Calculated properties

[r2SCAN meta-GGA] Hf2S3 (R-3, #148): stiffness coefficient c15 = 4.4 GPa
[r2SCAN meta-GGA] HfPdCu2 (Pmmn): stiffness coefficient c44 = 64.5 GPa, stiffness coefficient c55 = 26.6 GPa, stiffness coefficient c66 = 36.7 GPa